Simulation summary

| Formula | System | Functional | Remark | Result |
|---|---|---|---|---|
| gas-phase insertion SiH(N(CH3)2)3 + SiF2 → CH3N(CH3)Si(N(CH3)2)(SiHF2)N(CH3)CH3 | - | ωB97X-D3(BJ) | - | activation entropy at 298 K and 1 bar (from separated reactants, singlet path) -172.5 J/(mol K); zero-point contribution to the activation enthalpy (from separated reactants, singlet path) 4.4 kJ/mol |
| gas-phase reaction Ti(C5Me5)H(OMe)2 → Ti(C5Me5)(OMe) + MeOH | - | PBE0-D3(BJ) | not checked against measurements; the saddle lies below the separated products; the products need a change of spin | activation entropy at 298 K and 1 bar (one step) 7 J/(mol K) |
| protolytic elimination of HN(CH3)2 from SiH3N(CH3)2 + PH3 to form PH2SiH3 in the gas phase | - | ωB97X-D3(BJ) | - | activation entropy at 298 K and 1 bar (from separated reactants, singlet path) -151.5 J/(mol K); zero-point contribution to the activation enthalpy (from separated reactants, singlet path) 6.0 kJ/mol |
| gas-phase abstraction Ti(N(CH3)2)2Cl2 + SiCl3 → Ti(N(CH3)2)2Cl + SiCl4 | - | ωB97X-D3(BJ) | - | activation entropy at 298 K and 1 bar (from separated reactants, doublet path) -203.4 J/(mol K); zero-point contribution to the activation enthalpy (from separated reactants, doublet path) 3.3 kJ/mol |
| protolytic elimination of CH3OH from Si(OCH3)3(OH) + H2O to form Si(OCH3)2(OH)2 in the gas phase | - | ωB97X-D3(BJ) | - | activation entropy at 298 K and 1 bar (from separated reactants, singlet path) -182.7 J/(mol K); zero-point contribution to the activation enthalpy (from separated reactants, singlet path) 6.9 kJ/mol |
| gas-phase oxidative addition TaHCp2 + NH3 → TaH2(NH2)Cp2 | - | ωB97X-D3(BJ) | - | activation entropy at 298 K and 1 bar (from separated reactants, triplet path) -139.2 J/(mol K); zero-point contribution to the activation enthalpy (from separated reactants, triplet path) -6.3 kJ/mol |
| the gas-phase protolysis VOCl3 + HN(CH3)2 → VO(N(CH3)2)Cl2 + HCl | - | ωB97X-D3(BJ) | - | activation entropy at 298 K and 1 bar (from separated reactants, singlet path) -160.1 J/(mol K); zero-point contribution to the activation enthalpy (from separated reactants, singlet path) -11.8 kJ/mol |
| the gas-phase ligand exchange Ti(CH3CH(CH3)O)4 + Si2H6 → TiH(CH3CH(CH3)O)3 + CH3CH(CH3)OSiH2SiH3 | - | ωB97X-D3(BJ) | - | activation entropy at 298 K and 1 bar (from separated reactants, singlet path) -199.1 J/(mol K); zero-point contribution to the activation enthalpy (from separated reactants, singlet path) 9.9 kJ/mol |
| protolytic elimination of HCl from MoCl4 + CH3CH2OH to form Mo(CH3CH2O)Cl3 in the gas phase | - | ωB97X-D3(BJ) | - | activation entropy at 298 K and 1 bar (from separated reactants, triplet path) -163.2 J/(mol K); zero-point contribution to the activation enthalpy (from separated reactants, triplet path) -8.9 kJ/mol |
| the gas-phase protolysis RhCl3 + HBr → RhBrCl2 + HCl | - | ωB97X-D3(BJ) | a ground state's spin is unsure | activation entropy at 298 K and 1 bar (from separated reactants, singlet path) -144.2 J/(mol K); zero-point contribution to the activation enthalpy (from separated reactants, singlet path) 2.3 kJ/mol |
| gas-phase silylation Ni(tmeda)Cl2 + SiH2Cl2 → Ni(SiHCl2)(tmeda)Cl + HCl | tmeda: tetramethylethylenediamine | ωB97X-D3(BJ) (ωB97X-V for some structures) | - | activation entropy at 298 K and 1 bar (from separated reactants, triplet path) -177.9 J/(mol K); zero-point contribution to the activation enthalpy (from separated reactants, triplet path) -7.6 kJ/mol |
| the gas-phase silylation NbI5 + SiH2Cl2 → Nb(SiHCl2)I4 + HI | - | ωB97X-D3(BJ) | - | activation entropy at 298 K and 1 bar (from separated reactants, singlet path) -185.2 J/(mol K); zero-point contribution to the activation enthalpy (from separated reactants, singlet path) -2.8 kJ/mol |
| protolytic elimination of CH4 from Sn(CH3)2Cl2 + HCl to form Sn(CH3)Cl3 in the gas phase | - | ωB97X-D3(BJ) | - | activation entropy at 298 K and 1 bar (from separated reactants, singlet path) -145.6 J/(mol K); zero-point contribution to the activation enthalpy (from separated reactants, singlet path) 0.6 kJ/mol |
| vapor-phase reaction of SiH(CH3)3 with SiH3N(CH3)2 to form SiH(CH3)2(N(CH3)2) and SiH3CH3 | - | ωB97X-D3(BJ) | - | activation entropy at 298 K and 1 bar (from separated reactants, singlet path) -206.5 J/(mol K); zero-point contribution to the activation enthalpy (from separated reactants, singlet path) 12.7 kJ/mol |
| the gas-phase abstraction Mo((CH3)3CN)2Cl2 + H → Mo((CH3)3CN)2Cl + HCl | - | ωB97X-D3(BJ) | - | activation entropy at 298 K and 1 bar (from separated reactants, doublet path) -96.7 J/(mol K); zero-point contribution to the activation enthalpy (from separated reactants, doublet path) 11.8 kJ/mol |
| vapor-phase ligand metathesis of GeCl4 with BBr3 giving GeBrCl3 and BBr2Cl | - | ωB97X-D3(BJ) | - | activation entropy at 298 K and 1 bar (from separated reactants, singlet path) -169.2 J/(mol K); zero-point contribution to the activation enthalpy (from separated reactants, singlet path) 1.5 kJ/mol |
| gas-phase ligand exchange SiH2I2 + SiH2I2 → SiHI3 + SiH3I | - | ωB97X-D3(BJ) | - | activation entropy at 298 K and 1 bar (from separated reactants, singlet path) -173.3 J/(mol K); zero-point contribution to the activation enthalpy (from separated reactants, singlet path) 0.6 kJ/mol |
| Cu(dmap)2 + CH3 → Cu(CH3N(CH3)CHCH(CH3)O)(dmap) + CH4 (gas-phase abstraction) | dmap: 1-dimethylamino-2-propoxide | ωB97X-D3(BJ) | - | activation entropy at 298 K and 1 bar (from separated reactants, singlet path) -146.9 J/(mol K); zero-point contribution to the activation enthalpy (from separated reactants, singlet path) 0.9 kJ/mol |
| protolytic elimination of HF from TiFI3 + HI to form TiI4 in the gas phase | - | ωB97X-D3(BJ) | - | activation entropy at 298 K and 1 bar (from separated reactants, singlet path) -147.0 J/(mol K); zero-point contribution to the activation enthalpy (from separated reactants, singlet path) -1.6 kJ/mol |
| gas-phase protolysis Ti(N(CH3)2)4 + (CH3)3CNH2 → Ti((CH3)3CNH)(N(CH3)2)3 + HN(CH3)2 | - | ωB97X-D3(BJ) | - | activation entropy at 298 K and 1 bar (from separated reactants, singlet path) -208.2 J/(mol K); zero-point contribution to the activation enthalpy (from separated reactants, singlet path) -2.0 kJ/mol |
| protolytic elimination of CH4 from Sn(CH3)4 + HCOOH to form Sn(HCOO)(CH3)3 in the gas phase | - | ωB97X-D3(BJ) | - | activation entropy at 298 K and 1 bar (from separated reactants, singlet path) -163.8 J/(mol K); zero-point contribution to the activation enthalpy (from separated reactants, singlet path) -5.6 kJ/mol |
| the gas-phase ligand exchange WH3Br2 + SiH4 → WH4Br + SiH3Br | - | ωB97X-D3(BJ) | - | activation entropy at 298 K and 1 bar (from separated reactants, doublet path) -154.1 J/(mol K); zero-point contribution to the activation enthalpy (from separated reactants, doublet path) 4.8 kJ/mol |
| gas-phase abstraction TiCpCl3 + SiCl3 → TiCpCl2 + SiCl4 | - | ωB97X-D3(BJ) | - | activation entropy at 298 K and 1 bar (from separated reactants, doublet path) -198.3 J/(mol K); zero-point contribution to the activation enthalpy (from separated reactants, doublet path) 2.4 kJ/mol |
| gas-phase ligand exchange Sn(CH3)4 + Si(CH3)3(N(CH3)2) → Sn(N(CH3)2)(CH3)3 + Si(CH3)4 | - | ωB97X-D3(BJ) | - | activation entropy at 298 K and 1 bar (from separated reactants, singlet path) -234.9 J/(mol K); zero-point contribution to the activation enthalpy (from separated reactants, singlet path) 14.5 kJ/mol |
| gas-phase oxidative addition Ru(PhEt) + HF → RuH(PhEt)F | PhEt: ethylbenzene | ωB97X-D3(BJ) (ωB97X-V for some structures) | - | activation entropy at 298 K and 1 bar (from separated reactants, triplet path) -120.1 J/(mol K); zero-point contribution to the activation enthalpy (from separated reactants, triplet path) -5.0 kJ/mol |
| oxidative addition Mo(C6H6)(CO)2(g) + H2O(g) → MoH(C6H6)(OH)(CO)2(g) | - | ωB97X-D3(BJ) | - | activation entropy at 298 K and 1 bar (from separated reactants, singlet path) -144.4 J/(mol K); zero-point contribution to the activation enthalpy (from separated reactants, singlet path) -3.8 kJ/mol |
| gas-phase reaction WCl5 + SiH3OH → W(OSiH3)Cl4 + HCl | second reactant: a molecular model of a lone silanol, in its smallest model; surface modeled: silica | ωB97X-D3(BJ) | - | activation entropy at 298 K and 1 bar (from separated reactants, doublet path) -170.4 J/(mol K); zero-point contribution to the activation enthalpy (from separated reactants, doublet path) -6.7 kJ/mol |
| the gas-phase abstraction Sc(N(CH3)2)3 + H → Sc(CH3NCH2)(N(CH3)2)2 + H2 | - | ωB97X-D3(BJ) | - | activation entropy at 298 K and 1 bar (from separated reactants, doublet path) -90.5 J/(mol K); zero-point contribution to the activation enthalpy (from separated reactants, doublet path) 0.3 kJ/mol |
| abstraction Si(CH3)4(g) + CH3(g) → Si(CH2)(CH3)3(g) + CH4(g) | - | ωB97X-D3(BJ) | - | activation entropy at 298 K and 1 bar (from separated reactants, doublet path) -107.2 J/(mol K); zero-point contribution to the activation enthalpy (from separated reactants, doublet path) -2.7 kJ/mol |
| gas-phase ligand exchange Ta((CH3)3CN)(N(CH3)2)3 + SiH(CH3)3 → TaH((CH3)3CN)(N(CH3)2)2 + Si(CH3)3(N(CH3)2) | - | ωB97X-D3(BJ) | - | activation entropy at 298 K and 1 bar (from separated reactants, singlet path) -214.7 J/(mol K); zero-point contribution to the activation enthalpy (from separated reactants, singlet path) 10.5 kJ/mol |
| gas-phase reaction Mo(cyclo[CH2CHCHCHCHCHCH])(CO)2 + Si(OH)3(Si(OH)3) → Mo(cyclo[CH2CHCHCHCHCHCH])(Si(OH)3)2(CO)2 | second reactant: a molecular model of an oxygen vacancy, which is an Si-Si bond; surface modeled: silica | ωB97X-D3(BJ) | another of the model's groups binds in the highest saddle, which may lie too low | activation entropy at 298 K and 1 bar (from separated reactants, singlet path) -237.7 J/(mol K); zero-point contribution to the activation enthalpy (from separated reactants, singlet path) 11.1 kJ/mol |
| protolysis reaction SnCl4(g) + (CH3)2NNH2(g) → Sn(CH3N(CH3)NH)Cl3(g) + HCl(g) | - | ωB97X-D3(BJ) | - | activation entropy at 298 K and 1 bar (from separated reactants, singlet path) -162.8 J/(mol K); zero-point contribution to the activation enthalpy (from separated reactants, singlet path) -11.1 kJ/mol |